DFT results

orthorhombic BaAuGe₂ (barium gold germanide) (No. 63), (001) surface plane, 6.7 Å thick layer
functional: r2SCAN
surface formation energy: 0.81 J/m2

monoclinic Zr₄NbCN₄ (No. 8), neutral nitrogen self-interstitial, cell size N_atoms = 30
functional: PBEsol
density of states within about 0.4 eV of the Fermi energy: 0.313 states/eV per atom

MgCd3Sc6Ag2 (I4mm)
functional: r2SCAN
density of states within about 0.4 eV of the Fermi energy: 0.866 states/eV per atom
Voigt–Reuss–Hill shear modulus: 37.87 GPa
E_VRH: 96.87 GPa
energy of mixing ΔE_mix (reference states: Mg₂Sc₃Ag and Cd₂Sc₃Ag, both in space group P4/mmm): -3.728 meV atom⁻¹
polycrystalline Poisson's ratio ν (Hill average): 0.279
longitudinal wave speed cL in a polycrystal: 4.745 km/s

hexagonal NpI₃ (neptunium iodide) (No. 176)
functional: r2SCAN
remark: not the ground state
calculated E_gap: 1.32 eV

cubic ZnCr₂Te₄ (zinc chromium telluride) (No. 227), neutral zinc self-interstitial, cell size N_atoms = 28
functional: optB88-vdW
density of states within about 0.4 eV of the Fermi energy: 0.289 states/eV per atom
spin polarization near the Fermi level: 76.93 %
net spin magnetization integrated over the cell: 25.75 Bohr magnetons
maximum spin magnetic moment on a single atom: 3.555 Bohr magnetons

tetragonal intermetallic Ti₂VFe (No. 123), tantalum at the vanadium position, 1/8 substitution
functional: HSE06
density of states within about 0.4 eV of the Fermi energy: 0.560 states/eV per atom

W2TiSiC4 (P3m1)
functional: r2SCAN
density of states within about 0.2 eV of the Fermi energy: 0.463 states/eV per atom

rhombohedral Y₃ScO (yttrium scandium oxide) (No. 166)
functional: PBEsol
density of states within about 0.4 eV of the Fermi energy: 1.125 states/eV per atom